First-principles data

Formula, Theory, "d_min(N–Cu), adsorbate N to surface Cu [angstrom]", "d_min(O–Cu), adsorbate O to surface Cu [angstrom]", "r_max(C–N), adsorbate-internal bonds [angstrom]", d_C–C of the adsorbed species [angstrom], C–O bond length in the adsorbate [angstrom]
CH3NC(CH3)NCHO(ads) on Cu(111), rev-vdW-DF2, 2.01, 2.04, 1.47, 1.51, 1.25